Calculated properties

- individual Sn atom on the (100) surface of Cu: r2SCAN+rVV10 shortest distance to an Cu atom at the most stable adsorption site 2.58 Å, adatom height at the lowest-energy site, relative to the outermost atom of the clean surface 1.85 Å, Bader charge in the ground-state adsorption site 0.28 e, absolute Hirshfeld spin moment of the adatom at its most stable site 0.00 μ_B